First-principles data

| Compound | Space group | Case | Theory | Remark | top zone-centre optical mode [1/cm] |
|---|---|---|---|---|---|
| NbFe4Au | #216 | - | HSE | without LO-TO splitting | 413 |
| Sc3ZrCu2 | #123 | (001) biaxial strain, ε∥ = +2.4%, ε⊥ = 0 | r²SCAN | without LO-TO splitting | 211 |
| Ca2LuS3 | #164 | - | r²SCAN | without LO-TO splitting | 313 |
| CdGa4As4S | R3m | - | r²SCAN | without LO-TO splitting | 351 |